First-principles data

PBE+D4 gives trigonal AlGa5Sb6 [P3m1] a calculated E_gap (HOMO-LUMO) of 0.000 eV.